Computed values

crystal & system & method & remark & bond length between adsorbate Cl and surface C [Å] & height relative to the topmost heavy atom of the surface before adsorption [Å] \\
\hline
amorphous SiO2 with 4.1 Si-CH3 groups/nm² & Cl atom (bonded to C of the surface) of reacted Cl2 (split into CH3Cl (with CH3 from the slab, with no bond to the surface) and Cl (on Si)), adsorption density 0.69 nm⁻² & r²SCAN+rVV10 & one small patch, and a learned potential made the glass; other products may be lower & 1.79 & -0.6 \\